Computed values

Formula, Symmetry, Method, Result
ZnBe3Se4, R3m, HSE, volume 19 Å^3/atom
TeO2, P212121, rev-vdW-DF2, net magnetization 0.0 Bohr magnetons per atom
olivine-type Cd2GeO4, Pnma, r²SCAN, static dielectric constant 9
beta-KSiH3, -, r2SCAN's bands fitted to HSE06's (with spin-orbit coupling), SOC-included HSE06 gap of the input bands 3.30 eV